Calculations on TlYZnS3 (space group Cmcm) with r2SCAN shifted to the HSE06 gap yield a direct-transition absorption onset at α = 1 × 10⁴ cm⁻¹ of 3.41 eV, a calculated absorption threshold measured from the band-gap energy of 0.25 eV, a direct-transition absorption onset at α = 10 × 10⁴ cm⁻¹ of 3.93 eV, a direct-transition absorption coefficient α(589 nm) of 0.00 per μm and an ideal PCE at 0.5 μm absorber thickness (direct transitions only) of 1.6 %.
With r2SCAN+rVV10 shifted to the HSE06 gap, we obtain for Mg(ClO₂)₂·6H₂O (space group P4₂/nmc) a direct-transition absorption onset at α = 1 × 10⁴ cm⁻¹ of 5.26 eV, a calculated absorption threshold measured from the band-gap energy of 0.15 eV, a direct-transition absorption onset at α = 10 × 10⁴ cm⁻¹ of 7.37 eV, a direct-transition absorption coefficient α(589 nm) of 0.00 per μm and an ideal PCE at 0.5 μm absorber thickness (direct transitions only) of 0.0 %.
Calculations on BaCaCoF₆ (space group P-31c) with r2SCAN+U shifted to the HSE06 gap yield a direct-transition absorption onset at α = 1 × 10⁴ cm⁻¹ of 7.85 eV, a calculated absorption threshold measured from the band-gap energy of 2.62 eV, a direct-transition absorption onset at α = 10 × 10⁴ cm⁻¹ of 8.95 eV, a direct-transition absorption coefficient α(589 nm) of 0.00 per μm and an ideal PCE at 0.5 μm absorber thickness (direct transitions only) of 0.0 %.
Calculations on Br₈Cd₂Cs₃In (space group P-3m1) with r2SCAN+rVV10 shifted to the HSE06 gap yield a direct-transition absorption onset at α = 1 × 10⁴ cm⁻¹ of 3.23 eV, a calculated absorption threshold measured from the band-gap energy of 0.50 eV, a direct-transition absorption onset at α = 10 × 10⁴ cm⁻¹ of 3.25 eV, a direct-transition absorption coefficient α(589 nm) of 0.00 per μm and an ideal PCE at 0.5 μm absorber thickness (direct transitions only) of 2.2 %.
Calculations on AgBiNiF6 (space group P-31c) with r2SCAN+U shifted to the HSE06 gap yield a direct-transition absorption onset at α = 1 × 10⁴ cm⁻¹ of 4.80 eV, a calculated absorption threshold measured from the band-gap energy of 0.28 eV, a direct-transition absorption onset at α = 10 × 10⁴ cm⁻¹ of 5.27 eV, a direct-transition absorption coefficient α(589 nm) of 0.00 per μm and an ideal PCE at 0.5 μm absorber thickness (direct transitions only) of 0.0 %.
Calculations on CdCl₆GeMg (space group P4₂nm) with r2SCAN+rVV10 shifted to the HSE06 gap yield a direct-transition absorption onset at α = 1 × 10⁴ cm⁻¹ of 4.29 eV, a calculated absorption threshold measured from the band-gap energy of 0.03 eV, a direct-transition absorption onset at α = 10 × 10⁴ cm⁻¹ of 4.30 eV, a direct-transition absorption coefficient α(589 nm) of 0.00 per μm and an ideal PCE at 0.5 μm absorber thickness (direct transitions only) of 0.0 %.
With r2SCAN+U shifted to the HSE06 gap, we obtain for F₄LiNi (space group C2/m) a direct-transition absorption onset at α = 1 × 10⁴ cm⁻¹ of 3.60 eV, a calculated absorption threshold measured from the band-gap energy of 0.23 eV, a direct-transition absorption onset at α = 10 × 10⁴ cm⁻¹ of 4.52 eV, a direct-transition absorption coefficient α(589 nm) of 0.00 per μm and an ideal PCE at 0.5 μm absorber thickness (direct transitions only) of 0.8 %.
Calculations on β-NaO₇P₂Ti with r2SCAN+U shifted to the HSE06 gap yield a direct-transition absorption onset at α = 1 × 10⁴ cm⁻¹ of 3.27 eV, a calculated absorption threshold measured from the band-gap energy of 0.16 eV, a direct-transition absorption onset at α = 10 × 10⁴ cm⁻¹ of 6.11 eV, a direct-transition absorption coefficient α(589 nm) of 0.00 per μm and an ideal PCE at 0.5 μm absorber thickness (direct transitions only) of 1.1 %.
Calculations on Rb4CuCo2O7 (space group P-1) with r2SCAN+U shifted to the HSE06 gap yield a direct-transition absorption onset at α = 1 × 10⁴ cm⁻¹ of 2.91 eV, a calculated absorption threshold measured from the band-gap energy of 0.09 eV, a direct-transition absorption onset at α = 10 × 10⁴ cm⁻¹ of 3.44 eV, a direct-transition absorption coefficient α(589 nm) of 0.00 per μm and an ideal PCE at 0.5 μm absorber thickness (direct transitions only) of 2.7 %.
With r2SCAN shifted to the HSE06 gap, we obtain for Ca(OH)2 (space group P21/c) a direct-transition absorption onset at α = 1 × 10⁴ cm⁻¹ of 6.38 eV, a calculated absorption threshold measured from the band-gap energy of 0.08 eV, a direct-transition absorption onset at α = 10 × 10⁴ cm⁻¹ of 7.46 eV, a direct-transition absorption coefficient α(589 nm) of 0.00 per μm and an ideal PCE at 0.5 μm absorber thickness (direct transitions only) of 0.0 %.
With r2SCAN shifted to the HSE06 gap, we obtain for weberite-type O₇TaY₃ (space group C222₁) a direct-transition absorption onset at α = 1 × 10⁴ cm⁻¹ of 5.55 eV, a calculated absorption threshold measured from the band-gap energy of 0.37 eV, a direct-transition absorption onset at α = 10 × 10⁴ cm⁻¹ of 5.92 eV, a direct-transition absorption coefficient α(589 nm) of 0.00 per μm and an ideal PCE at 0.5 μm absorber thickness (direct transitions only) of 0.0 %.
Calculations on BaF₄Zn (space group Pnma) with r2SCAN shifted to the HSE06 gap yield a direct-transition absorption onset at α = 1 × 10⁴ cm⁻¹ of 8.21 eV, a calculated absorption threshold measured from the band-gap energy of 1.19 eV, a direct-transition absorption onset at α = 10 × 10⁴ cm⁻¹ of 8.78 eV, a direct-transition absorption coefficient α(589 nm) of 0.00 per μm and an ideal PCE at 0.5 μm absorber thickness (direct transitions only) of 0.0 %.
Calculations on C12H16Br2MnN8 (space group C2/c) with r2SCAN+rVV10 shifted to the HSE06 gap yield a direct-transition absorption onset at α = 1 × 10⁴ cm⁻¹ of 6.05 eV, a calculated absorption threshold measured from the band-gap energy of 1.55 eV, a direct-transition absorption onset at α = 10 × 10⁴ cm⁻¹ of 6.42 eV, a direct-transition absorption coefficient α(589 nm) of 0.00 per μm and an ideal PCE at 0.5 μm absorber thickness (direct transitions only) of 0.0 %.
Calculations on Ag₇NbO₂₄S₆ (space group R-3) with r2SCAN shifted to the HSE06 gap yield a direct-transition absorption onset at α = 1 × 10⁴ cm⁻¹ of 3.09 eV, a calculated absorption threshold measured from the band-gap energy of 0.05 eV, a direct-transition absorption onset at α = 10 × 10⁴ cm⁻¹ of 3.42 eV, a direct-transition absorption coefficient α(589 nm) of 0.00 per μm and an ideal PCE at 0.5 μm absorber thickness (direct transitions only) of 3.5 %.
With r2SCAN shifted to the HSE06 gap, we obtain for F₅SrY (space group P4/mmm) a direct-transition absorption onset at α = 1 × 10⁴ cm⁻¹ of 9.12 eV, a calculated absorption threshold measured from the band-gap energy of 0.53 eV, a direct-transition absorption onset at α = 10 × 10⁴ cm⁻¹ of 9.47 eV, a direct-transition absorption coefficient α(589 nm) of 0.00 per μm and an ideal PCE at 0.5 μm absorber thickness (direct transitions only) of 0.0 %.
With r2SCAN+rVV10 shifted to the HSE06 gap, we obtain for AlBr₆LiRb₂ (space group P-3m1) a direct-transition absorption onset at α = 1 × 10⁴ cm⁻¹ of 4.77 eV, a calculated absorption threshold measured from the band-gap energy of 0.43 eV, a direct-transition absorption onset at α = 10 × 10⁴ cm⁻¹ of 5.79 eV, a direct-transition absorption coefficient α(589 nm) of 0.00 per μm and an ideal PCE at 0.5 μm absorber thickness (direct transitions only) of 0.0 %.
With r2SCAN shifted to the HSE06 gap, we obtain for CsCuF₆Ge (space group C2) a direct-transition absorption onset at α = 1 × 10⁴ cm⁻¹ of 4.19 eV, a calculated absorption threshold measured from the band-gap energy of 0.55 eV, a direct-transition absorption onset at α = 10 × 10⁴ cm⁻¹ of 7.63 eV, a direct-transition absorption coefficient α(589 nm) of 0.00 per μm and an ideal PCE at 0.5 μm absorber thickness (direct transitions only) of 0.1 %.
Calculations on C12H18O2S (space group P-1) with r2SCAN+rVV10 shifted to the HSE06 gap yield a direct-transition absorption onset at α = 1 × 10⁴ cm⁻¹ of 5.25 eV, a calculated absorption threshold measured from the band-gap energy of 0.03 eV, a direct-transition absorption onset at α = 10 × 10⁴ cm⁻¹ of 5.54 eV, a direct-transition absorption coefficient α(589 nm) of 0.00 per μm and an ideal PCE at 0.5 μm absorber thickness (direct transitions only) of 0.0 %.
Calculations on H₆Li₂O₆Pd (space group P-3) with r2SCAN+rVV10 shifted to the HSE06 gap yield a direct-transition absorption onset at α = 1 × 10⁴ cm⁻¹ of 4.16 eV, a calculated absorption threshold measured from the band-gap energy of 0.29 eV, a direct-transition absorption onset at α = 10 × 10⁴ cm⁻¹ of 4.40 eV, a direct-transition absorption coefficient α(589 nm) of 0.00 per μm and an ideal PCE at 0.5 μm absorber thickness (direct transitions only) of 0.0 %.
Calculations on C₅H₆FN₃O₃ (space group P2₁/m) with r2SCAN+rVV10 shifted to the HSE06 gap yield a direct-transition absorption onset at α = 1 × 10⁴ cm⁻¹ of 4.56 eV, a calculated absorption threshold measured from the band-gap energy of 0.14 eV, a direct-transition absorption onset at α = 10 × 10⁴ cm⁻¹ of 4.58 eV, a direct-transition absorption coefficient α(589 nm) of 0.00 per μm and an ideal PCE at 0.5 μm absorber thickness (direct transitions only) of 0.0 %.
Calculations on Sc2VO4(AsO4) (space group I-4m2) with r2SCAN shifted to the HSE06 gap yield a direct-transition absorption onset at α = 1 × 10⁴ cm⁻¹ of 4.81 eV, a calculated absorption threshold measured from the band-gap energy of 0.04 eV, a direct-transition absorption onset at α = 10 × 10⁴ cm⁻¹ of 5.30 eV, a direct-transition absorption coefficient α(589 nm) of 0.00 per μm and an ideal PCE at 0.5 μm absorber thickness (direct transitions only) of 0.0 %.
With r2SCAN+U shifted to the HSE06 gap, we obtain for MgMnO₇P₂ (space group P-1) a direct-transition absorption onset at α = 1 × 10⁴ cm⁻¹ of 6.30 eV, a calculated absorption threshold measured from the band-gap energy of 0.70 eV, a direct-transition absorption onset at α = 10 × 10⁴ cm⁻¹ of 7.97 eV, a direct-transition absorption coefficient α(589 nm) of 0.00 per μm and an ideal PCE at 0.5 μm absorber thickness (direct transitions only) of 0.0 %.
Calculations on AlNbO₄ (space group I4₁md) with r2SCAN shifted to the HSE06 gap yield a direct-transition absorption onset at α = 1 × 10⁴ cm⁻¹ of 4.39 eV, a calculated absorption threshold measured from the band-gap energy of 0.73 eV, a direct-transition absorption onset at α = 10 × 10⁴ cm⁻¹ of 4.83 eV, a direct-transition absorption coefficient α(589 nm) of 0.00 per μm and an ideal PCE at 0.5 μm absorber thickness (direct transitions only) of 0.0 %.
Calculations on Al₃Cl₁₂Tb (space group P3₁12) with r2SCAN+rVV10 shifted to the HSE06 gap (remark: 4f levels left out) yield a direct-transition absorption onset at α = 1 × 10⁴ cm⁻¹ of 5.69 eV, a calculated absorption threshold measured from the band-gap energy of 0.04 eV, a direct-transition absorption onset at α = 10 × 10⁴ cm⁻¹ of 7.18 eV, a direct-transition absorption coefficient α(589 nm) of 0.00 per μm and an ideal PCE at 0.5 μm absorber thickness (direct transitions only) of 0.0 %.